First-principles data

At the r²SCAN level, Sr5Sn3 in I4/mcm shows a Sr RMS displacement per axis at 298 K of 0.131 Å and a Sn RMS displacement per axis at 298 K of 0.114 Å. According to r²SCAN, Ca3IrO6 in R-3 has a Ca RMS displacement per axis at 298 K of 0.079 Å, an Ir RMS displacement per axis at 298 K of 0.060 Å and an O RMS displacement per axis at 298 K of 0.084 Å. At the r²SCAN level, Cu2CdO4 in I41/a shows a Cu RMS displacement per axis at 298 K of 0.066 Å, a Cd RMS displacement per axis at 298 K of 0.078 Å and an O RMS displacement per axis at 298 K of 0.081 Å. At the r2SCAN+rVV10 level, Cs2PdI2Br4 in I4/mmm shows a Cs RMS displacement per axis at 298 K of 0.180 Å, a Pd RMS displacement per axis at 298 K of 0.127 Å, an I RMS displacement per axis at 298 K of 0.162 Å and a Br RMS displacement per axis at 298 K of 0.158 Å.